DFT results

[PBE0-D3(BJ)//ωB97X-D3(BJ)] dissociative electron attachment to gas-phase SbHBr yielding Br⁻ and SbH (remark: not checked against measurements): thermochemical threshold energy at 0 K = -0.57 eV